When tetragonal In2SnPb (space group I-4m2) (uniaxial [010] strain of +1%) is calculated with SOGGA, the atomic volume is 26.6 A^3/atom. When orthorhombic CsRbLi4BiSb (space group Pmm2) (external pressure of 8 GPa) is calculated with HSE, the longest Rb bond length in the first coordination shell is 3.688 Å and the volumetric strain is -24.73 %. We ran r²SCAN on tetragonal MgMnNi4Au2N2 (space group I4/mmm) ((100) biaxial strain, ε = -1%) (remark: not the ground state) and found that its magnetic moment per atom is 0.38 Bohr magnetons per atom. Measurements on unstrained Cu3Al (DO_3, Fm-3m) find a = 5.84 Å. When beta1-Cu3Al ((111) biaxial strain, ε = -1%) is calculated with r²SCAN, the a is 5.753 Å, the D_calc is 7.593 g/cc, the average distance from each atom to its closest neighbor is 2.483 Å, the minimum distance from Cu to its nearest neighbors is 2.483 Å, the longest Cu bond length in the first coordination shell is 2.516 Å and the lattice strain perpendicular to the (111) planes is 0.470 %. We ran rMGGAC on trigonal Hf2CrN (space group P-3m1) and found that its density of states within about 0.4 eV of the Fermi energy is 0.480 states/eV per atom and its max. atomic spin moment ms is 2.928 μ_B. When OsSi4P4 (space group P1) (-1.5% uniaxial strain along [010]) is calculated with PET-OMat-S+D3(BJ) (machine-learned potential), the strain energy is 2.428 meV/atom and the uniaxial normal stress (compression negative) is -3.150 GPa. We ran LDA on monoclinic ordered PbS0.8Se0.2 (space group C2/m) and found that its atomic volume is 25.0 A^3/atom. We ran r²SCAN on orthorhombic CsRb2AgF4 (space group Imm2) and found that its computed Eg is 2.67 eV. We ran MS2 on MgCdC2N4 (space group R-3m) (1 + 1 superlattice) and found that its computed Eg is 3.27 eV. We ran HSE on triclinic lithium disulfide (space group P-1) and found that its computed Eg is 2.70 eV. We ran vdW-DF3-opt1 on Ta3W2V (space group P4/mmm) (remark: without LO-TO splitting) and found that its highest Γ-point phonon frequency is 242 cm-1. We ran r²SCAN on hexagonal NbTiB4 (space group P6/mmm) and found that its bulk resistivity at room temperature is 5.9 μΩ cm. When cubic TaCr2 (space group Fd-3m) ((111) biaxial strain, ε = +2.25%) is calculated with GAM, the density of states within about 0.2 eV of the Fermi energy is 1.007 states/eV per atom, the strain energy is 16.23 meV/atom and the average in-plane stress (tensile positive) is 8.928 GPa. We ran LDA on trigonal Ca3Mg2Cu2P4 (space group P-3m1) and found that its atomic volume is 18.5 A^3/atom. We ran HSE on tetragonal LaMn2Si2 (space group I4/mmm) (remark: doubtful) and found that its lowest zone-center optical phonon frequency (negative if imaginary) is 137.3 cm-1. When CaAgYZn (space group P4mm) is calculated with LDA, the enthalpy of formation is -0.33 eV per atom. When tetragonal YZrIr2Al (space group I-4m2) (uniaxial [001] strain of +1.2%) is calculated with PET-OMat-S (machine-learned potential) (remark: without LO-TO splitting), the highest Γ-point phonon frequency is 334 cm-1. We ran PET-OMat-S (machine-learned potential) on tetragonal TaPdAl (space group I4mm) and found that its atomic volume is 15.7 A^3/atom. When orthorhombic SrScPt2Ga4 (space group Amm2) is calculated with GGA-PBEsol, the bulk modulus B0 is 94 GPa. We ran MACE-MPA-0 (machine-learned potential) on tetragonal silver aluminium selenide (space group P4_2/m) and found that its enthalpy of formation is -0.59 eV per atom. We ran MACE-MPA-0 (machine-learned potential) on cubic CdLaYAl (space group F-43m) and found that its bulk modulus B0 is 51 GPa. We ran r²SCAN on hexagonal ordered Ge0.25Si0.75 (space group P-6m2) (lattice parameters set to SnSi3 values) and found that its computed Eg (direct) is 0.732 eV. We ran GGA-PBEsol on cubic MgYAgCu (space group F-43m) and found that its atomic volume is 19.2 A^3/atom. When rhombohedral Ir2Cu2Ni (space group R-3m) (lattice parameters set to Ir2Cu2Pd values) is calculated with GGA-PBEsol, the lowest zone-center optical phonon frequency (negative if imaginary) is 61.87 cm-1. We ran MACE-MPA-0 (machine-learned potential) on rhombohedral CaB2GeO6 (space group R-3) (remark: without LO-TO splitting) and found that its highest Γ-point phonon frequency is 1181 cm-1. We ran r2SCAN+D3(BJ)+SOC on cubic Sn3TaC (space group Pm-3m) and found that its enthalpy of formation is 1.28 eV per atom. When cubic Cs2LiAlCl6 (space group Fm-3m) is calculated with GGA-PBEsol, the effective mass of electrons is 0.50 m0. When orthorhombic Y3Lu3Al2O2 (space group Fmmm) is calculated with r2SCAN+rVV10, the enthalpy of formation is -1.49 eV per atom. When orthorhombic NbAu (space group Cmme) is calculated with MACE-MPA-0 (machine-learned potential), the lowest zone-center optical phonon frequency (negative if imaginary) is 37.91 cm-1. We ran LDA on RuAuZn2 (space group Fm-3m) and found that its density of states within about 0.2 eV of the Fermi energy is 0.367 states/eV per atom and its average Fermi velocity is 5.616 10⁵ m/s. We ran Stillinger-Weber (force field) on CdZn4SSe4 (space group R3m) and found that its polycrystalline shear modulus in the Voigt-Reuss-Hill approximation is 30.71 GPa, its Hill-averaged Young's modulus is 79.88 GPa, its elastic modulus C11 is 109.1 GPa, its elastic modulus C12 is 46.38 GPa, its elastic modulus C13 is 43.57 GPa and its elastic modulus C33 is 115.5 GPa. When tetragonal HfNbZn6 (space group P4/mmm) is calculated with optB88-vdW, the enthalpy of formation is -0.27 eV per atom.